Calculated properties

When a surface Zn atom (bonded to O and 2 F, and to O of the adsorbate; 0.3 Å below the adsorbate-free surface's top heavy atom) beside intact adsorbed acetylacetone (enol) on fluorinated wurtzite ZnO(10-10) (F coverage 11.9 nm⁻²) (coverage = 0.75/nm2) is calculated with r2SCAN ΔSCF on r2SCAN+rVV10 geometries (remark: its lab check passed, but had no case like this; the surface is metastable, as it has a lower form; its calibration, in a metal, may not carry over; at best metastable, as a reacted form is lower; a bond of the surface opens), the core-level Zn 2p3/2 binding energy (from the vacuum level of the adsorbate-free surface, calibrated to one measured line) is 1028.48 eV.